Simulation summary

Q: What does r²SCAN ΔSCF on r²SCAN+rVV10 geometries give for a surface Hf atom (bonded to 6 O and H; 1.4 Å below the adsorbate-free surface's top heavy atom; one of 3 alike) beside intact adsorbed Si2H6 on bare m-HfO₂(1̄11) surface (coverage = 0.76/nm2) (remark: its lab check passed, but had no case like this; at best metastable, as a reacted form is lower; less sure for a transition metal in a compound)?
A: The Hf 4f7/2 core-level shift with respect to the substrate line is 0.00 eV, the Hf 4f7/2 initial-state shift vs. the substrate line is 0.03 eV and the final-state contribution to the Hf 4f7/2 core-level shift relative to the substrate peak is -0.03 eV.